| compound | case | functional | remark | result |
|---|---|---|---|---|
| a rearranged form of bare monoclinic ZrO2(001), after adsorbing 11.2 HCl per nm² | 1.07 nm² cell | r²SCAN+rVV10 | a rebuilt layer, which a real surface needn't reach | mean Bader charge of lifted surface Zr bonded to 5 Cl from the added atoms, before modification 2.61 e; mean net Bader charge after modification, lifted surface Zr atoms bonded to 5 added Cl atoms 2.45 e; ⟨d(Zr–O)⟩ before modification (unbroken back bonds, lifted surface Zr bound to 5 added Cl) 1.935 Å; d<sub>avg</sub> of uncleaved zirconium–oxygen back bonds once the surface is modified (lifted surface Zr carrying 5 added Cl) 2.290 Å |
| rearranged bare-surface C54-TiSi<sub>2</sub>(001) with 15.3 Br atoms per nm² adsorbed | lateral cell area of 1.57 nm² | r²SCAN+rVV10 | a lower structure may exist; a rebuilt layer, which a real surface needn't reach; r2SCAN+rVV10's magnetism here may be an artefact | mean net atomic charge (Bader) before modification, surface Si that gains 1 added Br neighbours -0.47 e; mean net atomic charge (Bader) after modification, surface Si with 1 added Br neighbors -0.16 e; average initial length of the Si–Ti back bonds left unbroken by the modification, for surface Si atoms that bond to 1 added Br 2.558 Å; post-modification average Si–Ti back-bond distance (unbroken bonds) at surface Si sites with 1 added Br 2.570 Å |